formula, symmetry, case, functional, cleavage energy [J/m²]
trigonal Lu2CAt2, #164, "two-dimensional crystal, 2-layer-thick film", HSE06+D3, 0.24
triclinic NbS2F2, #2, "two-dimensional crystal, 2-layer-thick film", PET-MAD-S 1.6+D3(BJ) (machine-learned potential), 0.33
monoclinic Sn3S2Se4, #12, "two-dimensional crystal, 2-layer-thick film", r2SCAN+D3(BJ), 0.29
hexagonal Co2AsTe2, #194, "two-dimensional crystal, 3-layer-thick film", r2SCAN+D3(BJ), 0.52
ZrBrCl, R3m, "sheet, 2 layers", PET-OMat-S+D3(BJ) (machine-learned potential), 0.32
trigonal ScAgP2Se6, #163, "two-dimensional crystal, layer number N = 1", HSE06+D3, 0.21
rhombohedral FePbO3, #148, "two-dimensional crystal, layer number N = 1", r2SCAN+rVV10, 0.30
GaGeSe, R-3m, "sheet, 2 layers", r2SCAN+D3(BJ), 0.27